## GeSb4Se7 (P-3m1)
DFT (LDA) results
remark: without LO-TO splitting
highest zone-center phonon: 211 cm-1

## LaRhNiGa2 (I-4m2)
DFT (r2SCAN) results
resistivity times mean free path, ρλ (along c): 8.500 10⁻¹⁶ Ω m²